First-principles data

Formula, System, Functional, Remark, Barrier height from the separately adsorbed reactants [eV]
reaction Ru(dmbd)(CO)3* + O* → Ru(dmbd)(CO)2* + CO2* on Ru(0001) precovered with 5.0 O per nm², "1.59 nm² cell, dmbd: 2,3-dimethylbutadiene", optB88-vdW//rev-vdW-DF2, "the same calculation in rev-vdW-DF2 missed its lab check on clean surfaces' barriers; only an estimate, as no saddle converged", 1.79